DFT results

rev-vdW-DF2 gives the band of the symmetric Ru-C stretch of C bonded to O and Ru (mixed with the skeletal bend at CH bonded to two C and Ru; skeletal bend at C bonded to O and Ru; one mode per cell) at the reacting site after the step Ru(chd)(CO)3 → Ru(chd)(CO)2* + CO (chd = 1,3-cyclohexadiene) on (101) surface of α-cristobalite SiO₂ with 4.9 Q³ silanols/nm² (simulation cell of 1.6 nm²) (remark: such values missed their lab check in r2SCAN+rVV10; the product may have lower forms) a harm. freq. of 508 cm⁻¹.